According to bond-order (force field), Cd1 Te5 Zn4 in R3m has a volume per atom of 28.6 Å³/atom.

At the rev-vdW-DF2 level, Al_Ge in Br1 Ge1 P1 Pb1 in Pmn2₁ (12.5% Al doping) shows a lattice constant a of 3.853 angstrom, a unit-cell edge length b of 11.52 angstrom, a cell parameter along the c axis of 4.582 angstrom, an average distance from the dopant site to its 3 nearest neighbors of 2.397 angstrom and a relative change in volume per atom of -0.398 %.